AuGaTe3 (P-1), (010) surface, 12.8 Å film by HISS -> EA 4.55 eV
AcCuTeO₆(112̄0) surface (P312, #149), 7.8 Å thick film by r2SCAN meta-GGA -> EA 6.37 eV
cubic ceria(111) surface, 6.2 Å thick film by optB88-vdW -> EA 5.31 eV [lab value: CeO2 (Fm-3m): electron affinity = 4 eV (from conduction band minimum versus vacuum)]
In₂GaAs₃(100) surface (Cmc2₁, #36), 4.1 Å thick film by DFT (PBEsol) -> EA 3.55 eV